Crystal & Functional & Remark & 0 K thermochemical limit for the reaction [eV] \\
\hline
gas-phase dissociative ionization e⁻ + InH(NEt2) → InH⁺ + NEt2 + 2 e⁻ & r²SCAN-D4//ωB97X-D3(BJ) & not checked against measurements & 8.96 \\